Computed values

[r²SCAN+U] monoclinic Mn4Ca5O10 [#12]: formation energy per atom = -2.65 eV/atom
[r2SCAN meta-GGA] orthorhombic Ir2NiYSi2 [#74]: formation energy per atom = -0.97 eV/atom
[DFT (PBE)] tetragonal BeCN2 [#119]: formation energy per atom = -0.43 eV/atom
[r2SCAN meta-GGA] orthorhombic ordered Cd0.25Zn0.75S [#31]: formation energy per atom = -0.93 eV/atom
[r2SCAN meta-GGA] SrCa2TeO6 [P21/c], no spin: formation energy per atom = -2.56 eV/atom
[r2SCAN meta-GGA] Cs5Au3Sn2 [P-4]: formation energy per atom = -0.32 eV/atom
[r2SCAN meta-GGA] Sr2CdN2 [I4/mmm], no spin: formation energy per atom = -0.54 eV/atom
[r²SCAN+U] triclinic VCuF8 [#2]: formation energy per atom = -2.33 eV/atom